Q: What does r2SCAN+rVV10 give for a bilayer of PtSSe (Se-Pt-S from the bottom) on SnS2 in AbC BaC stacking (sites lettered from the bottom, anions in capitals, strained to a common lattice) (remark: not checked against measurements)?
A: The ΔE vs. AbC AcB stacking is 11.02 meV per unit cell, the van der Waals gap (distance between facing atomic planes) is 3.153 Å, the Δφ (electrostatic potential in vacuum, above minus below) is -855.8 mV, the interlayer shear mode (SM) frequency for rigid layers is 14.8 cm-1, the layer-breathing mode (LBM) frequency for rigid layers is 27.0 cm-1 and the sheet density of electrons donated by the lower layer to the upper layer is 2.83 ×10¹² cm⁻².

Task: estimate the optB86b-vdW result for an antiparallel bilayer of CdI2-type ZnBr2 on ZrSe2 in AbC CbA stacking (sites lettered from the bottom, anions in capitals, strained to a common lattice) (remark: not checked against measurements; sensitive to the choice of valence shells).
Answer: ΔE vs. AbC AcB stacking 68.25 meV per unit cell and van der Waals gap (distance between facing atomic planes) 3.713 Å

Task: estimate the DFT-LDA result for AbC/CbA-stacked SnSSe over SnS2 (S, Sn and Se planes from the bottom up) (stacking order: bottom → top, anions: uppercase, in-plane lattices: strained to match) (remark: not checked against measurements).
Answer: ΔE vs. AbC AcB stacking 81.89 meV per unit cell, van der Waals gap (distance between facing atomic planes) 3.659 Å and Δφ (electrostatic potential in vacuum, above minus below) 287.9 mV

Q: What does DFT-LDA give for an antiparallel bilayer with MgBr2 over HfSe2 in the intermediate stacking half-way from AbC AcB to AbC BaC (stacking order: bottom → top, anions: uppercase, in-plane lattices: strained to match) (remark: not checked against measurements)?
A: The ΔE vs. AbC AcB stacking is 16.86 meV per unit cell, the van der Waals gap (distance between facing atomic planes) is 3.204 Å and the Δφ (electrostatic potential in vacuum, above minus below) is 129.6 mV.

Q: What does r2SCAN+rVV10 give for a 180°-rotated stack of CdI2-type monolayer ZnBr2 on monolayer ZrS2 with AbC BaC registry (stacking order: bottom → top, anions: uppercase, in-plane lattices: strained to match) (remark: not checked against measurements)?
A: The ΔE vs. AbC AcB stacking is 9.27 meV per unit cell, the van der Waals gap (distance between facing atomic planes) is 3.215 Å, the Δφ (electrostatic potential in vacuum, above minus below) is 66.8 mV, the interlayer shear mode (SM) frequency for rigid layers is 13.3 cm-1, the layer-breathing mode (LBM) frequency for rigid layers is 32.9 cm-1 and the sheet density of electrons donated by the lower layer to the upper layer is -1.80 ×10¹² cm⁻².

Q: What does r2SCAN+rVV10 give for a bilayer of ZrSSe (S-Zr-Se from the bottom) with its upper layer shifted 5/12 of the cell's long diagonal from AbC CbA stacking (sites lettered from the bottom, anions in capitals, AbC AcB is at 1/3) (remark: not checked against measurements)?
A: The ΔE vs. AbC AcB stacking is 6.67 meV per unit cell, the van der Waals gap (distance between facing atomic planes) is 3.170 Å and the Δφ (electrostatic potential in vacuum, above minus below) is -102.4 mV.

Task: estimate the r2SCAN+rVV10 result for an antiparallel bilayer of CdI2-type ZnBr2 with its upper layer shifted 1/6 of the cell's long diagonal from AbC CbA stacking (sites lettered from the bottom, anions in capitals, AbC AcB is at 1/3) (remark: not checked against measurements).
Answer: ΔE vs. AbC AcB stacking 33.14 meV per unit cell, van der Waals gap (distance between facing atomic planes) 3.619 Å and Δφ (electrostatic potential in vacuum, above minus below) -0.3 mV

Q: What does optB86b-vdW give for AbC/CbA-stacked ZrSSe over SnS2 (Se, Zr and S planes from the bottom up) (stacking order: bottom → top, anions: uppercase, in-plane lattices: strained to match) (remark: not checked against measurements; sensitive to the choice of valence shells)?
A: The ΔE vs. AbC AcB stacking is 70.19 meV per unit cell and the van der Waals gap (distance between facing atomic planes) is 3.618 Å.

Task: estimate the HSE06-D3(BJ) on r2SCAN+rVV10 geometries result for AbC/CbA-stacked ZrSSe over ZrSe2 (Se, Zr and S planes from the bottom up) (stacking order: bottom → top, anions: uppercase, in-plane lattices: strained to match) (remark: not checked against measurements; sensitive to the layer spacing, which this method didn't relax).
Answer: ΔE vs. AbC AcB stacking 117.21 meV per unit cell